Simulation summary

1. amorphous InGaZnO₄, In atom (bonded to 6 O; 3.15 Å from the defect) at interstitial H (charge +1; as a hydroxyl; nearest metals Ga at 2.5 Å, In at 2.7 Å, In at 2.8 Å, Ga at 3.1 Å and In at 3.1 Å): HSE06 on r2SCAN geometries (remark: such values missed their lab check, which had only other elements; a learned potential made the glass) nuclear quadrupole interaction constant C_Q(¹¹⁵In) 150 MHz